CF2 leaving (H3SiO)3Si-CF3 by MP2 (PySCF) → activation energy E_a 1.500 eV, reaction energy ΔE 0.715 eV
Ru (10-11) grain boundary with F at interstitial site 1 and substitutional Si at the tight site by r2SCAN → per-defect segregation energy -1.13 eV, grain boundary excess energy -2.18 J/m2, excess volume per unit area 2.15 Å, specific resistance 1.053 fΩ m²
insertion channel of the SnHF + H3Si-F reaction by CCSD(T) at the basis limit → binding energy of the pre-reaction complex 34.82 kJ mol⁻¹, insertion barrier height 103.57 kJ mol⁻¹, ΔE of reaction 13.63 kJ mol⁻¹
oxygen on Ta(110) at -1% strain by the mean of r2SCAN and BEEF-vdW → E_ads(O) at 1/4 ML -4.98 eV, O adsorption energy (θ = 1/4 → 1/2 ML) -4.80 eV, differential adsorption energy of oxygen on going from 1/2 to 1 monolayer -3.97 eV, perpendicular O vibrational frequency at 1/4 ML 480 cm-1, layer inversion energy for the two outermost layers under adsorbed oxygen 0.00 eV atom⁻¹